First-principles data

formula & case & method & result \\
\hline
gaseous Si(SiMe3)Cl3⁺ & doublet, cation of: trichloro(trimethylsilyl)silane & ωB97X-D3(BJ) & Hirshfeld partial charge on the central silicon atom 0.37 e; Hirshfeld charge on the trimethylsilyl ligand 0.55 e; Hirshfeld charge on each Cl atom 0.03 e; Hirshfeld spin population on the central Si atom 0.31; Hirshfeld spin population on the trimethylsilyl ligand 0.41; Hirshfeld spin population per Cl atom 0.09 \\
gaseous Si3H8 & name: trisilane & ωB97X-D3(BJ) & Hirshfeld partial charge on the central silicon atom 0.12 e; Hirshfeld charge of each terminal hydrogen attached directly to the central silicon -0.06 e; Hirshfeld charge on each silyl ligand 0.00 e \\
gaseous SiCl(OSiH3)⁻ & doublet, anion of: chloro(siloxo)silicon & ωB97X-D3(BJ) & Hirshfeld partial charge on the central silicon atom -0.23 e; Hirshfeld charge q(Cl) -0.34 e; Hirshfeld charge on the siloxo ligand -0.43 e; Hirshfeld spin population on the central Si atom 0.83; integrated spin density on the Cl atom (Hirshfeld partitioning) 0.07; Hirshfeld spin population on the siloxo ligand 0.10 \\
gaseous SiH3(CH2SiMe3) & name: (trimethylsilylmethyl)silane & ωB97X-D3(BJ) & Hirshfeld partial charge on the central silicon atom 0.30 e; Hirshfeld charge of each terminal hydrogen attached directly to the central silicon -0.08 e; Hirshfeld charge on the trimethylsilylmethyl ligand -0.05 e \\
gaseous Si(SiH3)F⁻ & doublet, anion of: fluoro(silyl)silicon & ωB97X-D3(BJ) & Hirshfeld partial charge on the central silicon atom -0.33 e; Hirshfeld group charge q(silyl) -0.37 e; Hirshfeld charge q(F) -0.30 e; Hirshfeld spin population on the central Si atom 0.76; sum of Hirshfeld atomic spin populations over the silyl ligand 0.18; integrated spin density on the F atom (Hirshfeld partitioning) 0.06 \\
gaseous Si(CH2SiMe3)Cl3⁺ & doublet, cation of: trichloro(trimethylsilylmethyl)silane & ωB97X-D3(BJ) & Hirshfeld partial charge on the central silicon atom 0.38 e; Hirshfeld charge on the trimethylsilylmethyl ligand 0.76 e; lowest net atomic charge on Cl from Hirshfeld population analysis -0.05 e; highest q_Hirshfeld among the Cl atoms -0.04 e; Hirshfeld spin population on the central Si atom 0.01; Hirshfeld spin population on the trimethylsilylmethyl ligand 0.97 \\
gaseous Si(CH2SiMe3)Cl3 & name: trichloro(trimethylsilylmethyl)silane & ωB97X-D3(BJ) & Hirshfeld partial charge on the central silicon atom 0.36 e; Hirshfeld charge on the trimethylsilylmethyl ligand -0.03 e; Hirshfeld charge on each Cl atom -0.11 e \\
gaseous SiH(SiH3)2⁺ & singlet, cation of: hydridobis(silyl)silicon & ωB97X-D3(BJ) & Hirshfeld partial charge on the central silicon atom 0.49 e; Hirshfeld net atomic charge of the lone H substituent at the central Si -0.01 e; Hirshfeld charge on each silyl ligand 0.26 e \\
gaseous SiH3(OSiMe3)⁺ & doublet, cation of: (trimethylsiloxy)silane & ωB97X-D3(BJ) & Hirshfeld partial charge on the central silicon atom 0.47 e; Hirshfeld charge of each terminal hydrogen attached directly to the central silicon -0.06 e; Hirshfeld charge on the trimethylsiloxo ligand 0.69 e; Hirshfeld spin population on the central Si atom 0.01; Hirshfeld atomic spin population of each lone hydrogen atom on the central silicon 0; Hirshfeld spin population on the trimethylsiloxo ligand 0.99 \\
gaseous SiF2(OSiH3)⁻ & singlet, anion of: difluoro(siloxo)silicon & ωB97X-D3(BJ) & Hirshfeld partial charge on the central silicon atom 0.00 e; lowest net atomic charge on F from Hirshfeld population analysis -0.30 e; highest q_Hirshfeld among the F atoms -0.28 e; Hirshfeld charge on the siloxo ligand -0.42 e \\
gaseous SiCl3(OSiH3)⁻ & doublet, anion of: trichloro(siloxy)silane & ωB97X-D3(BJ) & Hirshfeld partial charge on the central silicon atom 0.22 e; lowest net atomic charge on Cl from Hirshfeld population analysis -0.32 e; highest q_Hirshfeld among the Cl atoms -0.23 e; Hirshfeld charge on the siloxo ligand -0.35 e; Hirshfeld spin population on the central Si atom 0.54; minimum Cl atomic spin population (Hirshfeld) 0.06 \\
gaseous SiCl2(OSiH3)⁻ & singlet, anion of: dichloro(siloxo)silicon & ωB97X-D3(BJ) & Hirshfeld partial charge on the central silicon atom 0.03 e; lowest net atomic charge on Cl from Hirshfeld population analysis -0.33 e; highest q_Hirshfeld among the Cl atoms -0.31 e; Hirshfeld charge on the siloxo ligand -0.39 e \\
gaseous Si(SiH3)F3 & name: trifluoro(silyl)silane & ωB97X-D3(BJ) & Hirshfeld partial charge on the central silicon atom 0.49 e; Hirshfeld group charge q(silyl) 0.07 e; Hirshfeld charge on each F atom -0.19 e \\